1. ordered AlSb₀.₅P₀.₅ [P-4m2, no. 115]: PET-MAD-S 1.6 (machine-learned potential) Debye temperature from elastic constants 361.7 K
2. Ag₂Au₈Sc, (100)-cut slab, about 14 Å thick (on the ordered crystal's own axes), with Li for the outermost Ag: DFT-r2SCAN WF 3.5 eV
3. HfN₆W₃Zr₂ [P3, no. 143]: PET-MAD-S 1.6 (machine-learned potential) formation enthalpy -1.1 eV per atom
4. LaSc5Zn4 [P4/mmm], (101) surface, 9.8 Å film: r²SCAN+SOC N(E) within ~0.2 eV of E_F 1.062 states/eV per atom
5. (001)-oriented Ba₂Bi₂Sn surface [Immm, no. 71], 10.2 Å film: HISS WF 1.5 eV
6. HfPtS₂Se₂ [P-3m1, no. 164], neutral hafnium-on-platinum antisite, 24-atom cell, from the pure elements: DFT (LDA) (remark: doubtful: it includes the strain energy of another functional's geometry) E_f -2.6 eV
7. (110)-oriented BaCd surface [Pm-3m, no. 221], 11.7 Å film: DFT-r2SCAN N(E) within ~0.2 eV of E_F 0.923 states/eV per atom
8. H₂Sr₂Te [C2/m, no. 12]: BEEF-vdW orientationally averaged effective hole mass (harmonic average) 0.654 m_e
9. AgAuNa₂Pb₂Se₄ [P-1, no. 2]: DFT-r2SCAN formation enthalpy -0.7 eV per atom
10. MoNbNi₁₄ [P4/mmm, no. 123]: MS1 N(E) within ~0.4 eV of E_F 0.759 states/eV per atom, spin polarization ratio near the Fermi energy -43.08 %, maximum local spin moment 1.051 μB
11. As₃TaW [C2/m, no. 12]: DFT-PBEsol formation enthalpy -0.2 eV per atom
12. (001)-oriented PPdSr surface [P2₁3, no. 198], 6.4 Å film: BLYP N(E) within ~0.2 eV of E_F 0.462 states/eV per atom